Calculated properties

Crystal, Space group, System, Theory, Remark, Result
NaEuAg₂Cu₂Ge₄, C222, -, HSEsol, -, electronic density of states near the Fermi level (within about 0.2 eV) 0.325 states/eV per atom; largest local spin magnetic moment μ_spin 6.904 Bohr magnetons
Sc₂AlSb, Cmcm, -, PBEsol, -, electronic density of states near the Fermi level (within about 0.2 eV) 0.603 states/eV per atom; shear modulus (VRH average) 30.88 GPa; polycrystalline Young's modulus (Hill) 80.55 GPa; Poisson's ratio (Hill) 0.304; polycrystalline P-wave velocity 5.021 km s⁻¹; isotropic aggregate V_S 2.663 km s⁻¹
zinc-blende tantalum mononitride, -, -, PBEsol, -, electronic density of states near the Fermi level (within about 0.2 eV) 0.657 states/eV per atom; mean Fermi velocity ⟨v_F⟩ 4.045 10⁵ m/s; ΔE relative to the WC-type structure 545.1 meV per atom
Rb₂CuNiCl₆, P3̄m1, +2% biaxial strain in the (0001) plane, r2SCAN, "doubtful: the average over energy may be far from the value at the Fermi level itself, and can even change the other way", electronic density of states near the Fermi level (within about 0.2 eV) 0.492 states/eV per atom
In₃P₂As, Immm, -, LDA, -, electronic density of states near the Fermi level (within about 0.2 eV) 0.555 states/eV per atom
Pd₄AuCuSn₂, Pmmm, -1.5% biaxial strain in the (001) plane, SOGGA11, -, electronic density of states near the Fermi level (within about 0.2 eV) 0.578 states/eV per atom; strain energy per atom 3.585 meV per atom; mean in-plane stress (negative in compression) -2.311 GPa
KCaNb₂O₆, Cmmm, -, TPSS, -, electronic density of states near the Fermi level (within about 0.2 eV) 0.177 states/eV per atom
Y₂AsBi, P4/mmm, -, HSE06, -, electronic density of states near the Fermi level (within about 0.2 eV) 0.067 states/eV per atom
Ti2I5Br, Amm2, +2% biaxial strain in the (001) plane, LDA, -, electronic density of states near the Fermi level (within about 0.2 eV) 1.070 states/eV per atom; strain energy per atom 5.184 meV per atom; mean in-plane stress (negative in compression) 1.078 GPa
RuB2-type osmium diboride, -, -, PBEsol, -, electronic density of states near the Fermi level (within about 0.2 eV) 0.205 states/eV per atom
Hg₂STe, R3m, -, r2SCAN, -, electronic density of states near the Fermi level (within about 0.2 eV) 0.061 states/eV per atom
Zr₄Mg, C2/m, -, LDA, -, electronic density of states near the Fermi level (within about 0.2 eV) 1.149 states/eV per atom
Au₆Al, R3̄, at 10 GPa, PBEsol+SOC, -, electronic density of states near the Fermi level (within about 0.2 eV) 0.312 states/eV per atom
Al₃Cu₄, I4/mmm, +1% uniaxial strain along [001], r2SCAN, -, electronic density of states near the Fermi level (within about 0.2 eV) 0.186 states/eV per atom; strain energy per atom 0.337 meV per atom; uniaxial stress (tension positive) 0.998 GPa
NdScSb, I4/mmm, -, LDA+U, -, electronic density of states near the Fermi level (within about 0.2 eV) 2.118 states/eV per atom; electron spin polarization in an energy window around E_F 62.59 %; largest local spin magnetic moment μ_spin 3.664 Bohr magnetons
Ti₂Co₃Al, P4/mmm, -, LDA, -, electronic density of states near the Fermi level (within about 0.2 eV) 1.083 states/eV per atom; electron spin polarization in an energy window around E_F 8.55 %; largest local spin magnetic moment μ_spin 0.560 Bohr magnetons
BiTe, Fm-3m, "+1.5% biaxial strain in the (001) plane, other dimensions held", WC, -, electronic density of states near the Fermi level (within about 0.2 eV) 0.789 states/eV per atom; mean Fermi velocity ⟨v_F⟩ 11.67 10⁵ m/s; strain energy per atom 6.118 meV per atom; mean in-plane stress (negative in compression) 2.011 GPa
Mg₂HfAl, P4/mmm, on the lattice of Mg2HfIn, LDA (VWN), -, electronic density of states near the Fermi level (within about 0.2 eV) 0.469 states/eV per atom; mean Fermi velocity ⟨v_F⟩ 4.982 10⁵ m/s
BaPt₂BiSb, P2₁/m, on the lattice of BaAu2BiSb, N12, doubtful, electronic density of states near the Fermi level (within about 0.2 eV) 0.596 states/eV per atom
Hf2Mo, C2/m, -, HSE06, -, electronic density of states near the Fermi level (within about 0.2 eV) 0.594 states/eV per atom
Pt₅Cu, P6̄m2, -, GAM, -, electronic density of states near the Fermi level (within about 0.2 eV) 1.323 states/eV per atom
Ti3MoIr4, R-3m, -, TM, -, electronic density of states near the Fermi level (within about 0.2 eV) 0.736 states/eV per atom
La₂MnAlO₆, R3̄, -, TASK, -, electronic density of states near the Fermi level (within about 0.2 eV) 0.309 states/eV per atom; electron spin polarization in an energy window around E_F 100 %; largest local spin magnetic moment μ_spin 3.838 Bohr magnetons
BaRu2Ga5, Immm, +1% biaxial strain in the (001) plane, r2SCAN, -, electronic density of states near the Fermi level (within about 0.2 eV) 0.449 states/eV per atom
Pt₂ZnGe₂, P3̄m1, at 8 GPa, HSE03, -, electronic density of states near the Fermi level (within about 0.2 eV) 0.243 states/eV per atom
V₂Fe₂PtNi₃, I4mm, -, PBEsol, -, electronic density of states near the Fermi level (within about 0.2 eV) 0.808 states/eV per atom; electron spin polarization in an energy window around E_F 0.06 %; shear modulus (VRH average) 104.4 GPa; polycrystalline Young's modulus (Hill) 270.9 GPa; C11 286.4 GPa; C12 201.8 GPa
Au₂AgSn₄, R3̄m, -, PBEsol, -, electronic density of states near the Fermi level (within about 0.2 eV) 0.399 states/eV per atom; shear modulus (VRH average) 16.10 GPa; polycrystalline Young's modulus (Hill) 45.26 GPa; C11 98.83 GPa; C12 76.92 GPa; C13 62.47 GPa
Ir₇RhNi₂, P3m1, +3% uniaxial strain along [0001], PBEsol, "doubtful: the average over energy may be far from the value at the Fermi level itself, and can even change the other way", electronic density of states near the Fermi level (within about 0.2 eV) 1.461 states/eV per atom
Lu₂RuIr, Fm3̄m, on the lattice of Sc2RuIr, HSE06, -, electronic density of states near the Fermi level (within about 0.2 eV) 0.306 states/eV per atom; mean Fermi velocity ⟨v_F⟩ 10.27 10⁵ m/s; shear modulus (VRH average) 108.8 GPa; polycrystalline Young's modulus (Hill) 284.1 GPa; C11 387.0 GPa; C12 172.8 GPa
Mg₃YLu₂Co₂Au, Amm2, -, vdW-DF-C09, -, electronic density of states near the Fermi level (within about 0.2 eV) 0.786 states/eV per atom
CrB-type tungsten monoboride, -, -1.6% uniaxial strain along [010], r2SCAN, -, electronic density of states near the Fermi level (within about 0.2 eV) 0.361 states/eV per atom; mean Fermi velocity ⟨v_F⟩ 7.007 10⁵ m/s; strain energy per atom 3.467 meV per atom; uniaxial stress (tension positive) -7.212 GPa
Ti₃Se₄, C2/m, -, r2SCAN, -, electronic density of states near the Fermi level (within about 0.2 eV) 0.595 states/eV per atom; electron spin polarization in an energy window around E_F -13.51 %